Q: What does HISS + one-dimensional multiphonon theory with HSE06 coupling give for a scandium interstitial defect in diamond cubic Si [Fd-3m] (net magnetization 1 μB (q = +2), 2 μB (q = +1)) (remark: the spin is unsure; from an extrapolated curve; other routes probably dominate; such values missed their lab check badly, and real capture can be far faster)?
A: The direct multiphonon electron capture cross-section at 300 K, charge state +2 is 3.6e-23 cm².

Task: estimate the r2SCAN + one-dimensional multiphonon theory with HSE06 coupling result for a tellurium-on-oxygen substitution in monoclinic HfO2 (O site, CN = 3 (Hf), d_avg = 2.08 Å, M = 1 μB (q = +3), 0 μB (q = +2), metastable at q = +3) (remark: it has rearranged away from the named sites; one charge is never the lowest (negative U); the host also self-traps holes; the repulsion is overstated; depends on where the coupling is taken; such values missed their lab check badly, and real capture can be far faster).
Answer: direct NMP hole capture cross section, 300 K, charge state +2 4.9e-21 cm²

Task: estimate the HSE06 + one-dimensional multiphonon theory result for a vacancy of In next to a vacancy of O in InGaZnO4 [P2/m] (with its cations ordered, on the In site with 6 O neighbours at a mean 2.19 Å and the O site with 3 In + 1 Zn neighbours at a mean 2.12 Å, net spin 2 μB at charge +1 and 1 μB at charge 0) (remark: one charge is never the lowest (negative U); the carrier changes its orbital on the way; such values missed their lab check badly, and real capture can be far faster).
Answer: direct NMP hole capture cross section, 300 K, charge state 0 3.7e-17 cm², direct NMP hole capture cross section, 150 K, charge state 0 5.4e-18 cm², direct NMP hole capture cross section, 450 K, charge state 0 8.8e-17 cm², hole trapping coefficient at 300 K via direct multiphonon emission, trap charge state 0 prior to capture 3e-10 cm³/s and Ea of the hole-capture cross-section σp(T) around 300 K (initial charge state q = 0) 0.06 eV

Task: estimate the DD-r2SCAN + one-dimensional multiphonon theory with HSE06 coupling result for Cr on Si's site in β-Si3N4 [P63/m] (net spin 1 μB at charge +1 and 2 μB at charge 0) (remark: from an extrapolated curve; such values missed their lab check badly, and real capture can be far faster).
Answer: direct NMP hole capture cross section, 300 K, charge state 0 3.7e-17 cm²

Task: estimate the DD-r2SCAN + one-dimensional multiphonon theory with HSE06 coupling result for a rhodium-on-zirconium substitution in monoclinic ZrO2 [P21/c] (net magnetization 3 μB (q = +2), 2 μB (q = +1)) (remark: the same atoms are lower as another defect; the carrier changes its orbital on the way; the host also self-traps holes; from an extrapolated curve; other routes probably dominate; such values missed their lab check badly, and real capture can be far faster).
Answer: direct NMP hole capture cross section, 300 K, charge state +1 7e-20 cm²

Q: What does r2SCAN + one-dimensional multiphonon theory with HSE06 coupling give for a molybdenum-on-gallium substitution in hexagonal GaN (net magnetization 1 μB (q = +2), 2 μB (q = +1)) (remark: other routes probably dominate; such values missed their lab check badly, and real capture can be far faster)?
A: The direct multiphonon electron capture cross-section at 300 K, charge state +2 is 1.1e-18 cm² and the direct NMP hole capture cross section, 300 K, charge state +1 is 3.8e-21 cm².

Q: What does HSE06 + one-dimensional multiphonon theory give for a phosphorus-on-aluminum substitution in sapphire (Al2O3) (net magnetization 1 μB (q = -3), 0 μB (q = -4)) (remark: one charge is never the lowest (negative U); an unsure charge correction; the repulsion is overstated; such values missed their lab check badly, and real capture can be far faster)?
A: The direct multiphonon electron capture cross-section at 300 K, charge state -3 is 1.4e-22 cm², the direct multiphonon electron capture cross-section at 150 K, charge state -3 is 1.1e-24 cm², the direct multiphonon electron capture cross-section at 450 K, charge state -3 is 1.5e-21 cm², the Cn (300 K, direct multiphonon capture, defect charge q = -3 before capture) is 2.6e-15 cm³/s and the thermal activation energy of σn near 300 K, electron capture at q = -3 is 0.17 eV.

Q: What does HISS + one-dimensional multiphonon theory with HSE06 coupling give for a sulfur-on-oxygen substitution in MgO [Fm-3m] (net magnetization 1 μB (q = +1), 0 μB (q = 0)) (remark: the carrier changes its orbital on the way; from an extrapolated curve; such values missed their lab check badly, and real capture can be far faster)?
A: The direct NMP hole capture cross section, 300 K, charge state 0 is 1.6e-14 cm².

Task: estimate the DD-r2SCAN + one-dimensional multiphonon theory with HSE06 coupling result for the sulfur–vacancy complex (S_O–V_O) in low quartz (SiO2) (M_tot = 1 μ_B at q = -1, M_tot = 0 μ_B at q = -2, metastable state at q = -1) (remark: the same atoms are lower as another defect; it has rearranged away from the named sites; one vibration describes it poorly; the carrier changes its orbital on the way; the repulsion is overstated; such values missed their lab check badly, and real capture can be far faster).
Answer: direct multiphonon electron capture cross-section at 300 K, charge state -1 3.4e-22 cm²

Q: What does DD-r2SCAN + one-dimensional multiphonon theory with HSE06 coupling give for Zn on Si's site in Si2N2O [Cmc21] (net spin 3 μB at charge +1 and 2 μB at charge 0, in a metastable form at charge 0) (remark: the spin is unsure; from an extrapolated curve; near or past the s-wave limit, so it only shows fast capture; such values missed their lab check badly, and real capture can be far faster)?
A: The direct NMP hole capture cross section, 300 K, charge state 0 is 1.2e-14 cm².

Task: estimate the r2SCAN + one-dimensional multiphonon theory with HSE06 coupling result for a calcium-on-aluminum substitution in wurtzite AlN [P63mc] (net magnetization 1 μB (q = 0), 0 μB (q = -1)) (remark: from an extrapolated curve; near or past the s-wave limit, so it only shows fast capture; depends on where the coupling is taken; such values missed their lab check badly, and real capture can be far faster).
Answer: direct NMP hole capture cross section, 300 K, charge state -1 3.6e-14 cm²

Q: What does DD-r2SCAN + one-dimensional multiphonon theory with HSE06 coupling give for C on O's site in β-Ga2O3 [C2/m] (on the O site with 3 Ga neighbours at a mean 1.91 Å, net spin 0 μB at charge +4 and 1 μB at charge +3, in a metastable form at charge +4) (remark: it has rearranged away from the named sites; one charge is never the lowest (negative U); an unsure charge correction; from an extrapolated curve; near or past the s-wave limit, so it only shows fast capture; such values missed their lab check badly, and real capture can be far faster)?
A: The direct multiphonon electron capture cross-section at 300 K, charge state +4 is 1.8e-15 cm².

Q: What does HSE06 + one-dimensional multiphonon theory give for a gold interstitial defect in 4H-SiC (M_tot = 1 μ_B at q = 0, M_tot = 0 μ_B at q = -1, metastable state at q = 0) (remark: one charge is never the lowest (negative U); such values missed their lab check badly, and real capture can be far faster)?
A: The direct multiphonon electron capture cross-section at 300 K, charge state 0 is 3e-16 cm², the direct multiphonon electron capture cross-section at 150 K, charge state 0 is 2.4e-16 cm², the direct multiphonon electron capture cross-section at 450 K, charge state 0 is 4.4e-16 cm², the Cn (300 K, direct multiphonon capture, defect charge q = 0 before capture) is 5.9e-09 cm³/s and the thermal activation energy of σn near 300 K, electron capture at q = 0 is 0.02 eV.

Task: estimate the HISS + one-dimensional multiphonon theory with HSE06 coupling result for an arsenic vacancy in ZB GaAs (net magnetization 0 μB (q = +1), 1 μB (q = 0)) (remark: one charge is never the lowest (negative U); from an extrapolated curve; such values missed their lab check badly, and real capture can be far faster).
Answer: direct multiphonon electron capture cross-section at 300 K, charge state +1 1.2e-14 cm² and direct NMP hole capture cross section, 300 K, charge state 0 1.3e-23 cm²